Simulation summary

Q: What does HSE06-D3(BJ)//r²SCAN+rVV10 give for the reaction C3H9OSi* + H2O → C3H10OSi + OH* at a full inhibitor layer of chlorotrimethylsilane (bound by SiMe3Cl + H* → SiC3H9* + HCl; 2.5 per nm²) on amorphous HfO2 with 6.7 OH per nm² (1.19 nm² cell) (remark: r2SCAN+rVV10 missed its lab check on layers' densities and losses; one patch of a glass that a learned potential made)?
A: The activation barrier (from the adsorbed state) is 1.09 eV, the transition-state energy (relative to the separated reactants) is 0.20 eV, the reaction energy (from the separated reactants to the adsorbed products) is -0.12 eV, the reaction energy (from the separated reactants to the separated products) is 0.62 eV and the desorption energy of the gaseous product is 0.74 eV.

Task: estimate the HSE06-D3(BJ)//r²SCAN+rVV10 with a CCSD(T) cluster correction result for the etch step (*Si)SiCl3 → *SiCl + SiCl2(g) (SiCl2 leaving; once the site has reacted with 2 HCl) on Si(111) terminated with one H per outermost Si atom (1.15 nm^2 surface supercell) (remark: r2SCAN+rVV10 missed its lab check on barriers).
Answer: activation barrier 2.08 eV, reverse barrier (from the adsorbed products) 0.68 eV and overall barrier (largest rise from any state to a later one, desorption included) 2.08 eV

Q: What does RPBE//r²SCAN+rVV10 give for the reaction MoF6 → MoF5* + F* (dissociative adsorption) on bare α-Al2O3(0001) (1.37 nm² cell) (remark: r2SCAN+rVV10 missed its lab check on barriers; a barrierless path may exist; a lower path may exist; the path was followed in a higher electronic state; the saddle covers only part of the step; the saddle may be that of another motion; the surface has already gained unpaired spins)?
A: The activation barrier (from the adsorbed state) is 0.93 eV.

Task: estimate the r²SCAN+rVV10 result for the etch step (*N)3Si(NH2) + HF(g) → (*N)2SiF(NH2) + *NH (HF breaking the Si-N back bond, with a neighbouring group of the surface as the proton's relay) on a-Si3N4 with 4.3 NH2/nm² and 4.3 NH/nm² (Si site, reactant r(Si-N) = 1.73, 1.73, 1.79, 1.79 Å, rupture of the 1.79 Å bond, A_cell = 1.16 nm²) (remark: this method missed its lab check on barriers; a higher saddle may lie on the way; its edge-sharing tetrahedra may be unusually reactive; one patch of a glass that a learned potential made; one site of one small amorphous model; the surface is metastable, as it has a lower form).
Answer: activation barrier (from the adsorbed state) 1.43 eV, transition-state energy (relative to the separated reactants) 0.42 eV and reverse barrier 2.56 eV

Q: What does r²SCAN+rVV10 give for the reaction APTES → C9H22NO3Si* + H* (by N-H scission, with the H going to the surface's N; APTES = (3-aminopropyl)triethoxysilane) on bare (100) face of TiN (simulation cell cross-section 1.16 nm²) (remark: this method missed its lab check on barriers; crowded by its periodic images)?
A: The activation barrier (from the adsorbed state) is 1.49 eV and the transition-state energy (relative to the separated reactants) is -1.49 eV.

Task: estimate the rev-vdW-DF2//r²SCAN+rVV10 result for the reaction O-H* + MoCl5 → O-MoCl4* + HCl on m-ZrO2(-111) hydroxylated with 4.5 bridging OH nm⁻² (simulation cell cross-section 1.33 nm²) (remark: r2SCAN+rVV10 missed its lab check on barriers; a lower path may exist; includes a rearrangement of the surface).
Answer: activation barrier (from the adsorbed state) 1.10 eV

Q: What does RPBE//r²SCAN+rVV10 give for the etch step (*Ge)3GeBr + HBr(g) → (*Ge)2GeBr2 + *GeH (HBr breaking the Ge-Ge back bond) on Ge(111) with a single bromine atom chemisorbed on each first-layer germanium atom (supercell cross-section 1.25 nm²) (remark: r2SCAN+rVV10 missed its lab check on barriers)?
A: The activation barrier (from the adsorbed state) is 3.99 eV, the transition-state energy (relative to the separated reactants) is 4.05 eV, the reverse barrier is 1.14 eV and the overall barrier (largest rise from any state to a later one) is 4.05 eV.

Q: What does HSE06-D3(BJ)//r²SCAN+rVV10 give for the reaction Cl* + H* → HCl(g) (recombinative desorption) at two neighbouring rebonded atoms at a step's foot (Si-Cl and Ge-H) on otherwise chlorine-covered silicon (001)-(2×1) surface with SB steps in the rebonded configuration (periodic surface cell, 4.73 nm²) (remark: r2SCAN+rVV10 missed its lab check on barriers; the saddle may be that of another motion)?
A: The activation barrier is 2.35 eV, the reverse barrier (from the adsorbed products) is 0.06 eV and the overall barrier (largest rise from any state to a later one, desorption included) is 2.82 eV.

Q: What does HSE06-D3(BJ)//r²SCAN+rVV10 give for the reaction MoOF4 → MoOF3* + F* on amorphous Ta2O5 film surface with an areal OH density of 4.7/nm² (simulation cell cross-section 1.27 nm²) (remark: r2SCAN+rVV10 missed its lab check on barriers; includes a surface proton's move; one patch of a glass that a learned potential made; the slab has a lower form)?
A: The activation barrier (from the adsorbed state) is 0.71 eV.

Task: estimate the r²SCAN+rVV10 result for the etch step (*O)2Si(OH)2 + H2O(g) → (*O)Si(OH)3 + *OH (H2O breaking the Si-O back bond; once the site has reacted with 1 H2O) on a-SiO2 with 4.1 surface OH sites per nm² (Si site, reactant r(Si-O) = 1.62, 1.63, 1.63, 1.64 Å, rupture of the 1.63 Å bond, A_cell = 1.45 nm²) (remark: this method missed its lab check on barriers; a higher saddle may lie on the way; one patch of a glass that a learned potential made; one site of one small amorphous model; the surface is metastable, as it has a lower form).
Answer: activation barrier (from the adsorbed state) 1.77 eV, transition-state energy (relative to the separated reactants) 0.98 eV and reverse barrier 1.43 eV

Task: estimate the rev-vdW-DF2//r²SCAN+rVV10 result for the reaction O-H* + Ti(OiPr)4 → O-Ti(OiPr)3* + iPrOH (first ligand exchange) on hydroxylated bixbyite In2O3(111) with 3.4 bridging OH/nm² (periodic surface cell, 1.78 nm²) (remark: r2SCAN+rVV10 missed its lab check on barriers).
Answer: activation barrier (from the adsorbed state) 0.42 eV, transition-state energy (relative to the separated reactants) -1.35 eV, reverse barrier (from the adsorbed products) 0.92 eV and overall barrier (largest rise from any state to a later one, desorption included) 1.28 eV

Task: estimate the r²SCAN+rVV10 result for the reaction Si-C + HF → Si-F + H-C of one molecule with one Si-C bond in amorphous SiBCN with 8% H (modelled as Si28B24N54C8H10) (at one 1.82 Å bond picked for a low transition state, with the attacked Si bonded to 3 N and 1 C, and the leaving C to 1 B and 2 Si at angles of 106° and 133° to the bond) (remark: barely checked against measurements; the glass is a bond-switching model; other bonds change too; this glass's gap and easiest reactions may be those of defects; probably about 0.2 eV too low, to judge by coupled cluster on molecules; the attacked bond doesn't fully break).
Answer: activation barrier (from the molecule's lowest state beside the bond) 0.19 eV

Q: What does RPBE//r²SCAN+rVV10 give for the ligand transfer F* + AlCl(CH3)2 → CH3* + AlFCl(CH3), which hands CH3 to the added Hf atom (originally bonded to 6 F) on (100) HfF4 with one additional HfF4 unit (1.52 nm^2 surface supercell) (remark: r2SCAN+rVV10 missed its lab check on barriers; a higher saddle may lie on the way; the barrier may be largely the molecule's release from another site)?
A: The activation barrier (from the adsorbed state) is 0.73 eV, the transition-state energy (relative to the separated reactants) is 0.60 eV, the reverse barrier (from the adsorbed products) is 0.82 eV and the overall barrier (largest rise from any state to a later one, desorption included) is 0.73 eV.

Task: estimate the rev-vdW-DF2//r²SCAN+rVV10 result for the reaction AlMe3 → AlMe2* + Me* (dissociative adsorption) on bare Cu(111) (0.88 nm² cell) (remark: r2SCAN+rVV10 missed its lab check on barriers).
Answer: activation barrier (from the adsorbed state) 0.17 eV, transition-state energy (relative to the separated reactants) -0.57 eV, reverse barrier 0.14 eV and overall barrier (largest rise from any state to a later one) 0.17 eV

Task: estimate the RPBE//r²SCAN+rVV10 result for the etch step (*C)2SiF2 + HF(g) + H2O(g) → (*C)SiF3 + *CH + H2O(g) (HF breaking the Si-C back bond, with H2O as the proton's relay; once the site has reacted with 1 HF) on H-terminated 4H-SiC(0001) (one H per surface Si atom) (supercell cross-section 0.98 nm²) (remark: r2SCAN+rVV10 missed its lab check on barriers; on the hexagonally stacked one of this polytype's two terraces).
Answer: activation barrier (from the adsorbed state) 3.02 eV and transition-state energy (relative to the separated reactants) 2.69 eV

Task: estimate the RPBE//r²SCAN+rVV10 result for the ligand transfer F* + Al(CH3)3 → CH3* + AlF(CH3)2, which hands CH3 to a top Sr atom (originally bonded to 7 F) on SrF2(111) (1.29 nm² cell) (remark: r2SCAN+rVV10 missed its lab check on barriers; no saddle was found; the ligand ends on another atom).
Answer: activation barrier (from the adsorbed state) 1.67 eV

Task: estimate the RPBE//r²SCAN+rVV10 result for the reaction BH3(g) + H* → BH2* + H2(g) (exchange with a surface group; the two bonds swap partners) at a surface Si atom on H-covered Si(001)-2×1, with one P atom just under the site (2.36 nm² cell) (remark: not checked against measurements; a higher saddle may lie on the way; the saddle covers only a later part of the step).
Answer: activation barrier (from the adsorbed state) 0.52 eV and transition-state energy (relative to the separated reactants) 0.08 eV

Task: estimate the HSE06-D3(BJ)//r²SCAN+rVV10 result for the reaction AsH2C(CH3)3(g) → AsHC(CH3)3* + H* (dissociative adsorption; AsHC(CH3)3 goes to the In atom and H to the P atom) at two top atoms that surface each other across a trough (bare In and bare P) on adsorbate-free InP(110) (slab area 1.47 nm² per cell) (remark: r2SCAN+rVV10 missed its lab check on barriers).
Answer: activation barrier (from the adsorbed state) 0.45 eV, transition-state energy (relative to the separated reactants) -0.77 eV and reverse barrier 0.25 eV

Task: estimate the optB88-vdW//r²SCAN+rVV10 result for the reaction HfCp2Me2 → Hf(C5H5)2Me* + Me* (HfCp2Me2 = bis(cyclopentadienyl)dimethylhafnium) on bare Pt(111) (1.07 nm² cell) (remark: r2SCAN+rVV10 missed its lab check on barriers; a lower path may exist; a lower, reacted state exists; its electronic state is in doubt).
Answer: activation barrier (from the adsorbed state) 0.32 eV

Q: What does HSE06-D3(BJ)//r²SCAN+rVV10 give for the reaction O-H* + Ge2H6 → O-GeH2(GeH3)* + H2 on amorphous Si2N2O with 1.7 NH2, 3.4 OH and 3.4 NH per nm² (1.18 nm² cell) (remark: r2SCAN+rVV10 missed its lab check on barriers; its edge-sharing tetrahedra may be unusually reactive; one patch of a glass that a learned potential made; the slab has a lower form)?
A: The activation barrier (from the adsorbed state) is 1.83 eV and the transition-state energy (relative to the separated reactants) is 1.22 eV.